Simulation summary

Calculations on LiRh [P6̄m2] (-3% equibiaxial strain in (0001), other strain components zero) with DFT (PBEsol) yield a mean distance to the nearest neighbour of 2.557 Å, a shortest distance from Rh to its first shell of neighbours of 2.557 Å and a longest distance from Rh to its first shell of neighbours of 2.631 Å.
Calculations on LiPd₂Ga [Fm3̄m] (same cell size and shape as LiPd₂Sn) with DFT (PBEsol) yield a mean distance to the nearest neighbour of 2.708 Å and a mean distance from the Ga site to its 8 nearest neighbours of 2.708 Å.